Calculated properties

Within optB88-vdW, a sheet of VSe2 (+0.5% uniaxial strain along a shortest lattice vector) (remark: not the ground state; doubtful) is found to have a density of electronic states g(E) within roughly 0.2 eV on either side of the Fermi level of 0.656 states/eV per atom, a degree of spin polarisation around E_F of -14.32 % and a maximum site-projected spin moment of 0.394 μB.